Calculated properties

Formula & Space group & Case & Functional & Remark & Result \\
\hline
RbPbBi & P6_3mc, No. 186 & with the lattice vectors of RbSnBi & DFT-r2SCAN & - & shear modulus (Hill average) 11.52 GPa; Young's modulus (Hill average) 29.53 GPa; elastic constant C11 40.37 GPa; elastic constant C12 18.79 GPa; elastic constant C13 14.29 GPa \\
Mo2ZrVSe8 & Pmm2, No. 25 & - & HSE06+D3(BJ) & - & net moment 0.07 μB/atom \\
RuCo2Ni2Si10 & R3m & at 3 GPa & DFT-PBEsol & - & volume 12.9 Å³/atom \\
La4PtSeS2 & Imma, No. 74 & ordered Imma structure with 62% unlike-atom pairs & PET-MAD-S 1.6 (machine-learned potential) & - & energy of formation -2.11 eV/atom \\
Pt6AgAuZn4 & I4/mmm, No. 139 & - & BEEF-vdW & - & density of states within about 0.4 eV of the Fermi level 0.305 states/eV per atom \\
TaAg3Al2 & P6_3/mmc, No. 194 & - & DFT-HSE06 & - & theoretical band gap 0.00 eV \\
LaCuAl4Ge2 & R-3m & - & BEEF-vdW & - & volume 20.3 Å³/atom \\
KIn3As2Se2 & P-4m2, No. 115 & - & DFT-PBEsol & doubtful: the cell is unstable against strain in DFT & elastic constant C11 67.66 GPa; elastic constant C12 13.17 GPa; elastic constant C13 28.67 GPa; elastic constant C33 60.86 GPa; elastic constant C44 -15.94 GPa \\
Ba6InAu & I4/mmm & - & DFT-PBEsol & - & lowest optical phonon at the zone centre (negative if imaginary) 28.94 cm⁻¹ \\
Li3MoO3Cl3 & R3, No. 146 & - & WC & - & mean electron mass 3.38 m_e \\
BaLa2O4 & Cmcm, No. 63 & - & DFT-HSE06 & - & lattice constant a 3.621 Å; lattice constant b 12.00 Å; lattice constant c 11.78 Å; density 6.218 g/cm³; mean distance to the nearest neighbour 2.434 Å \\
MgMnFe2N & P4/mmm & - & MACE-MPA-0 (machine-learned potential) & - & shear modulus (Hill average) 73.83 GPa; Young's modulus (Hill average) 186.7 GPa; elastic constant C11 255.4 GPa; elastic constant C12 106.5 GPa; elastic constant C13 61.64 GPa; elastic constant C33 228.9 GPa \\